Cu5FeRh6O13 [P-6m2]; r2SCAN+U; density: 6.84 g/cm³; energy above competing phases: 18 meV/atom
Sc3Zr3Si2P4S24Cl [P1, no. 1]; diffusion Monte Carlo on cohesion (with LDA's fixed nodes); cohesive energy by diffusion Monte Carlo: 4.41 eV per atom
yttrium tantalum nitride YTa3N6 [Cmcm, no. 63]; DFT (r2SCAN); formation energy: -1.40 eV per atom
high-temperature Y(BH4)3; r2SCANh; mean energy to give off all its H2: 0.47 eV per molecule; mass that it can give off as H2: 9.07 %
tin molybdenum oxide Sn2MoO4 [P4/nmm, no. 129]; r2SCAN+rVV10; net magnetic moment: 0.00 μB per atom
Ga3Te2 [C2/m]; r2SCAN+rVV10; density: 5.36 g/cm³; energy above competing phases: 172 meV/atom; cohesive energy: 2.98 eV/atom; states at Fermi level: 0.01 per eV per atom
rhodium arsenide RhAs4 [Ia-3d, no. 230]; r2SCAN+rVV10; net magnetic moment: 0.00 μB per atom
Co2Rh [I4/mmm], (116) surface; DFT (r2SCAN); work function: 4.61 eV